Calculated properties

C dangling bond (three Si back bonds) near the interface of SiO2 with the polar faces of 4H-SiC, 0.8 Å into the 4H-SiC from interface 2, the C face, (000-1), of 4H-SiC against SiO2, total charge +1, reaction: among the atoms of C-H + H on an anion, a step that breaks C-H and C-H and forms H-H; HSE06 (remark: one path at one site in one model; a more direct path may be much lower; a higher saddle may be missing; this method missed its lab check); energy of the transition state relative to the neutral dangling bond alone, H2 in the gas and a hole at the valence edge of 4H-SiC 1.11 eV
Cu2LiSn [P63/mmc, hexagonal], r2SCAN structure; r2SCAN; mean Fermi velocity vF 10.3 ×10⁵ m/s
alpha-quartz O2Si [P3221, trigonal], O–O complex (O(i)–O(i)), charge +1, spin 1/2, about C2 symmetry, nucleus: O with 1 O at 1.16 Å, part of the defect and with the most spin, mean of 2 alike; HSE06; ¹⁷O isotropic hyperfine coupling constant -37.1 MHz; A_dip(¹⁷O) (A∥ = A_iso + 2A_dip) -91.3 MHz; nuclear quadrupole coupling constant of ¹⁷O 9.19 MHz; quadrupole asymmetry parameter 0.19; atomic spin population (Voronoi partitioning) 0.507 electrons; s-orbital spin population in the atom's PAW sphere 0.007 electrons
elementary step SiI3CH3* + * → CH3* + SiI3* on Cu(111); harmonic transition-state theory on RPBE//rev-vdW-DF2 (remark: the path may rise further; only an estimate, as no saddle converged; further bonds break past the saddle); log10 kb (s⁻¹ per site, unit coverages) at 300 °C 13.1; log10 of the reaction probability per gas-surface collision at 300 °C -10.8
polar orthorhombic Hf0.5Zr0.5O2 with C substituting for 3.12% of the cations, stress-free, one quasi-random Zr16Hf15CO64 cell; PBEsol (remark: not checked against measurements); lattice parameter a 5.242 angstrom; cell length b 5.041 angstrom; c-axis lattice constant 5.060 angstrom
hydrogen substituting for oxygen (H_O) in amorphous InGaZnO4 generated with a cooling rate of 270 K/ps, mean over sites; r2SCAN + transition-state theory (remark: a learned potential made the glass; not checked against measurements; in r2SCAN it would probably ionise first at some sites); lg(k/s⁻¹) for the lowest-barrier H jump from metal to metal at 100 °C in charge state +1 -5.2; lg(k/s⁻¹) for the lowest-barrier H jump from metal to metal at 250 °C in charge state +1 0.2; lg(k/s⁻¹) for the lowest-barrier H jump from metal to metal at 400 °C in charge state +1 3.2
surface reaction cyclo[C(CH3)CH2CH2CH2CH](ads) → cyclo[C(CH3)CH2CH2CHCH](ads) + H(ads) on Ru(0001); RPBE//rev-vdW-DF2; saddle-point energy with respect to the gaseous reactant 0.51 eV
Pt_6 on clean Ti-terminated TiN(111), lowest form found, unreacted with the surface; PBEsol (remark: the same calculation in r2SCAN+rVV10 missed its lab check; a larger cell may hold a lower, longer shape; the slab's magnetism may be an artefact); per-atom energy with the bulk metal as zero -1.13 eV; reaction energy for dissociation into adsorbed fragments of 4 and 2 atoms 0.32 eV; reaction energy for dissociation into adsorbed fragments of 3 and 3 atoms 0.31 eV
Al(CH3)3* + MoO2I2* → Al(CH3)3I* + MoO2I* on Mo(110); rev-vdW-DF2 (remark: this method missed its lab check; close to its periodic image, so may depend on the cell's size; only an estimate, as no saddle converged); energy barrier measured from the isolated adsorbed reactants 1.27 eV
non-crystalline SiCN hydrogenated to 39 at.% H (cell formula Si36N22C28H54), one HCl molecule; transition-state theory on r2SCAN on r2SCAN+rVV10 geometries (remark: not checked against measurements; the glass is a bond-switching model; may hold only below about 10^4 Pa; for the intact gas, which may also react with the glass; uncertain by an order of magnitude or more; a real film may be far more permeable; in some cells what the saddle joins is unconfirmed, or the top is approximate, as no saddle converged, or the gas reacts beyond the saddle, or one of the path's saddles is unconfirmed, so the barrier may be too low); log10 permeability in mol/(m s Pa) at 25 °C (dilute-gas limit, median of 5 cells) -31.5
H_i defect in amorphous In-Ga-Zn oxide, cation ratio In:Ga:Zn = 4:2:3, charge -1, with H bonded to In at 1.87 Å, In at 1.90 Å, and 2.79 Å from the nearest O; r2SCAN (remark: a learned potential made the glass; this method's wavenumbers just missed their lab check); highest H vibrational frequency in the harmonic approximation 1614 cm-1; Bader charge of H -0.44 e
post-reactive complex for SiF4 + AlH3 → SiHF3 + AlH2F (ligand exchange, gas phase), singlet; ωB97X-D3(BJ); S − ΣS(free reactants) at 298 K, 1 bar -112.7 J/(mol K); internuclear distance R(F–Al) of the additional bond between the two reactant fragments 2.04 angstrom; Mayer bond order (MBO) of the additional F–Al bond linking the reactants 0.30; q_Hirshfeld (first reactant fragment) -0.11 e